First-principles data

r2SCAN run on a-InGaZnO (In:Ga:Zn = 3:2:1), Zn atom (bonded to 5 O; to 4 O without the defect; 2.34 Å from the defect) at interstitial H (charge -1; as a hydroxyl; nearest metals Zn at 2.3 Å, Ga at 2.5 Å, In at 2.7 Å, In at 2.7 Å and In at 2.7 Å) (remark: not checked against measurements; a learned potential made the glass; it may ionize in a larger cell; metals trap two of the electrons, and in HSE06 such forms are almost never as stable as charge +1; includes a lasting rearrangement of the glass; without the cell's charged background, about 0.2 eV higher per unit of positive charge; with the core hole its sign may differ) finished: Zn 1s BE shift (initial state only) vs. mean Zn BE of the defect-free film = -0.19 eV, change in the atom's initial-state Zn 1s binding energy on introducing the defect = -0.44 eV
r²SCAN+rVV10//rev-vdW-DF2 run on the reaction CH3CH(CH3)NC(CH3)NC(CH2)CH3* + O* → CH3CH(CH3)NC(CH3)NC(CH2)CH2* + OH* on Cu(111) (remark: not checked against measurements) finished: reaction energy for separately adsorbed reactants and products = -0.37 eV
LAK on r²SCAN geometries run on SiGe (F-43m) with B on 6.25% of the Ge sites (1.5×10²¹ cm⁻³), ordered alloy, periodic array of neutral dopants, at the undoped r2SCAN lattice, no spin-orbit coupling (remark: the same calculation in HSE06 missed its lab check) finished: rigid-band optical mass of the undoped host at the same hole density = 0.363 m₀, rigid-band unscreened plasma energy of the pristine host at equal hole density = 2.36 eV
PBEsol run on Ta (#229), ledge along [1-10] on the (110)-oriented surface, no reconstruction, monolayer-high, from the (5 5 -2) vicinal surface with 8.2 Å wide terraces (remark: such dipoles came out smaller than the few measured ones) finished: dipole moment per step-edge period μ_step (positive for a work function decrease) = 0.558 D
transition-state theory on ωB97M-V//r²SCAN+rVV10 run on amorphous HfO2 with 6.7 OH per nm², reaction O-H* + Hf(NMe2)4 → O-Hf(NMe2)3* + HNMe2 (Hf(NMe2)4 = tetrakis(dimethylamido)hafnium) at a full inhibitor layer of pyrrole (bound by pyrrole + OH* → C4H4N* + H2O; 3.3 per nm²), less one molecule per cell,, 1.19 nm² cell, gas at 10 Pa (remark: not checked against measurements; from a constrained structure, not a true saddle; one patch of a glass that a learned potential made; the top may be a constrained point on the way into the layer; with estimated vibrations) finished: log10 of the net turnover frequency in s⁻¹ at 150 °C, neglecting competing reactions = 3.8, log10 of the net turnover frequency in s⁻¹ at 250 °C, neglecting competing reactions = 2.1, log10 of the net turnover frequency in s⁻¹ at 350 °C, neglecting competing reactions = 0.5
PBE0-D3(BJ) run on gas-phase reaction AlI → Al + I (remark: not checked against measurements) finished: bond dissociation enthalpy at 298 K = 353.6 kJ mol⁻¹, ΔS of reaction at T = 298 K and p = 1 bar = 97 J/(mol K)
r²SCAN+rVV10 run on clean Si(001)-(2×1) surface, band of the rock of CH3 bonded to Si (mixed with the twist of SiH2 bonded to C and Ge; the higher in wavenumber of 2 such; one mode per cell) at the reacting site after the step SiH3CH3(g) → SiH2CH3* + H* (at neighbouring atoms of two dimers in one row (bare Si and bare Ge)), 2.4 nm² surface cell (remark: not checked against measurements; this method's intensities are noisy on Si and Ge, and weak ones by twofold or more; the product may have lower forms) finished: infrared intensity per cell for polarization perpendicular to the surface = 0.1 km/mol
LAK on r²SCAN geometries run on InGaZnO4 in the amorphous state, O atom (bonded to 3 In and 1 Zn; 2.62 Å from the defect) at an O vacancy (charge 0; the missing O was bonded to 3 In and 1 Zn; nearest metals In at 1.5 Å, In at 2.0 Å, In at 2.4 Å, Zn at 2.5 Å and Zn at 3.1 Å) (remark: such values missed their lab check; a learned potential made the glass) finished: ¹⁷O quadrupolar coupling constant C_Q = 2.98 MHz
rev-vdW-DF2 run on Ru(0001) (clean surface), ordered monolayer of the thiol C6H6S (R-SH → RS* + ½ H2, R = phenyl), 2-molecule cell, 3.97 molecules/nm² (remark: this kind of calculation missed its lab check) finished: monolayer thickness d between the uppermost atoms of the uncoated substrate and of the molecules, neglecting H = 6.2 Å
r2SCAN run on a-In-Ga-O (cation ratio In:Ga = 1:5), Ga atom (bonded to 4 O at 1.85 to 1.87 Å), melt-quench model no. 1, without defects (remark: such values missed their lab check; a learned potential made the glass) finished: NQCC C_Q for Ga-71 = -12.5 MHz, asymmetry parameter of the nuclear quadrupole interaction = 0.82
r2SCAN run on Nb (#229), fully relaxed (112)[-1-11] shear deformation (remark: the structure may change to another form before the highest stress) finished: min. phonon freq. (21% shear strain, small-supercell q-points, excl. Γ acoustic modes, imaginary if < 0) = 1.20 THz
rev-vdW-DF2 run on reaction H2O* + O* → 2 OH* on Si-terminated tetragonal WSi2(112) (remark: this method missed its lab check; the surface itself rearranges; a lower minimum lies just before the saddle; the top lies below the separated reactants or products) finished: E_act vs. separately adsorbed reactants = -0.32 eV